Computed values

1. orthorhombic BeSiN2: r2SCAN magnetization M 0.00 μB per atom
2. Ho2C2Te (space group C2/m): r2SCAN mass per unit volume 8.21 g/cm3, energy relative to the most stable decomposition products -31 meV per atom, density of states at the Fermi energy 0.33 per eV per atom
3. Li5Cu2Fe5O12 (space group Imm2), window: 150 245: r²SCAN+U+rVV10 maximum IR mode intensity (150–245 cm⁻¹) 1316 km/mol per formula unit, total IR intensity per unit volume between 150 and 245 cm⁻¹ 17.07 km/mol per Å³, strongest IR line intensity at 150–245 cm⁻¹ normalized to the sum over the entire spectrum 7 %, maximum phonon frequency ω_max at the Gamma point (no NAC) 626 cm-1
4. MnCo5Ga6 (space group Immm): r2SCAN maximum local magnetic moment 3.36 μ_B, magnetization 0.00 T, absolute DOS spin polarization at EF 0.00 %, energy change from FM to the most stable non-FM ordering -17 meV per magnetic atom
5. Cu2ZnSiTe2S2 (space group C2): Boltzmann equation in r²SCAN wave-like tunneling fraction of the lattice thermal conductivity at 300 K from the Boltzmann transport equation with r2SCAN 1.34 %, lattice thermal conductivity anisotropy κ_max/κ_min at 300 K (r2SCAN) 1.06, minimum over directions of the r2SCAN lattice thermal conductivity (LTC) at 300 K 5.74 W m⁻¹ K⁻¹, mean phonon Γ/ω (r2SCAN, 300 K) 2.4 %, direction-averaged lattice contribution to the thermal conductivity at 300 K from Boltzmann transport theory at the r2SCAN level 5.89 W m⁻¹ K⁻¹
6. O3-type NaCrO2: r²SCAN+U with the gap of HSE06, with independent particles imaginary refractive index k of the film at 248 nm 0.02, index of refraction of the film at 248 nm 2.37
7. LiAg3 (space group I4/mmm): r2SCAN ρph(300 K) along the best-conducting direction (r2SCAN) 3.58 μΩ·cm
8. CsTe4(10-1) surface (space group P21/c): r2SCAN surface energy γ 0.17 J/m²
9. Ca2Si5N8 (space group Cc): r2SCAN mean atomic volume 12.0 Å^3/atom
10. MgSeO3 (space group R-3): r2SCAN mass per unit volume 3.90 g/cm3, energy relative to the most stable decomposition products 18 meV per atom, atomization energy per atom 4.32 eV per atom
11. SrCu3Si2 (space group C2/m): r²SCAN with the coupling to phonons r2SCAN electronic specific heat coefficient γ, including any spin-orbit correction 8.60 mJ/(mol K²)
12. CsLaZnTe3 (space group Cmcm): r2SCAN E_f -1.38 eV per atom